First-principles data

Calculations on a (010)-oriented HfAu<sub>5</sub> surface (Cmmm, orthorhombic) (18.1 Å film) with DFT (PBEsol) yield a surface formation energy of 1.11 J m-2.
With AM05, we obtain for CaRh<sub>2</sub>GaSi (I4mm, tetragonal) a density of states N(E) averaged over approximately E<sub>F</sub> ± 0.4 eV of 0.399 states/eV per atom.